First-principles data

Within scalar-relativistic r²SCAN, an isolated system of one neutral cesium atom and one neutral tantalum atom (lowest electronic state found, interaction energy divided by the bare nuclear Coulomb repulsion) (remark: not checked against measurements; lacks spin-orbit coupling, which matters here) is found to have a screening function (1.2 Å apart) of 0.00288, a screening function (1.3 Å apart) of 0.00212, a screening function (1.4 Å apart) of 0.00155, a screening function (1.5 Å apart) of 0.00112, a screening function (1.6 Å apart) of 0.000801 and a screening function (1.8 Å apart) of 0.000401.
an isolated system of one neutral cobalt atom and one neutral selenium atom (lowest electronic state found, interaction energy divided by the bare nuclear Coulomb repulsion) was studied in scalar-relativistic r²SCAN (remark: not checked against measurements; r2SCAN's free Co atom has a configuration that isn't the lowest in CCSD(T)), where its screening function (0.9 Å apart) equals 0.0113, its screening function (1 Å apart) equals 0.00746, its screening function (1.1 Å apart) equals 0.00493, its screening function (1.2 Å apart) equals 0.00326, its screening function (1.3 Å apart) equals 0.00209 and its screening function (1.4 Å apart) equals 0.00124.
an isolated system of one neutral arsenic atom and one neutral bismuth atom (lowest electronic state found, interaction energy divided by the bare nuclear Coulomb repulsion) was studied in scalar-relativistic r²SCAN (remark: not checked against measurements; lacks spin-orbit coupling, which matters here), where its screening function (1.8 Å apart) equals 0.000204, its screening function (2 Å apart) equals -2.98e-05 and its screening function (2.2 Å apart) equals -0.000138.
an isolated pair of neutral Ne and V atoms (lowest electronic state found, the interaction energy over the bare nuclei's repulsion) was studied in scalar-relativistic r²SCAN (remark: not checked against measurements; r2SCAN's free V atom has a configuration that isn't the lowest in CCSD(T)), where its screening function (1.3 Å apart) equals 0.00488, its screening function (1.4 Å apart) equals 0.00327, its screening function (1.5 Å apart) equals 0.00216, its screening function (1.6 Å apart) equals 0.00141, its screening function (1.8 Å apart) equals 0.000598 and its screening function (2 Å apart) equals 0.000260.